DFT results

amorphous SiO2 surface model (OH coverage = 4.1 nm⁻²), band of the antisymmetric C-H stretch of CH3 bonded to Si (4 modes per cell) at the reacting site after the step O-H* + SiMe3(NC4H8) → O-SiMe2(NC4H8)* + CH4, cell area 1.5 nm² by r2SCAN+rVV10 (remark: one small patch, and a learned potential made the glass; the product may have lower forms) => mean length of the stretching bonds 1.094 Å, Cartesian force constant between the bond's two atoms (along the bond) 30.2 eV/Å²